DFT results

| Compound | Symmetry | Method | Remark | Formation energy from the elements [eV/atom] | measured |
|---|---|---|---|---|---|
| TaVN2 | Pmm2 | r²SCAN | doubtful: it includes the strain energy of another functional's geometry | -1.31 | - |
| TlSbO2 | P4mm | MACE-MPA-0+D3(BJ) (machine-learned potential) | - | -1.20 | - |
| Hf2Zr3Pb | P-6m2 | PET-OMat-S (machine-learned potential) | - | -0.03 | - |
| Li2SrCrO4 | P3_121 | PBE+U | - | -2.48 | - |
| double perovskite Cs2AgInF6 | - | PBE+D3(BJ) | - | -2.55 | - |
| MoSiC2 | R3m | PET-MAD-S 1.6 (machine-learned potential) | - | 0.19 | - |
| Li2TaSbO6 | R3 | PW91 | doubtful: it includes the strain energy of another functional's geometry | -2.21 | - |
| Al2PN | P-4m2 | LAK | - | -0.85 | - |
| Bi2SeTe2 | R-3m | LDA | doubtful: it includes the strain energy of another functional's geometry | -0.27 | formation enthalpy = -112 kJ/mol |
| dolomite-type BaB2SnO6 | - | LAK | - | -2.70 | - |
| PdNi3Si4 | Pm | r²SCAN | doubtful: it includes the strain energy of another functional's geometry | -0.46 | - |
| Na2TlBC2 | P-6m2 | PET-MAD-S 1.6 (machine-learned potential) | - | 1.07 | - |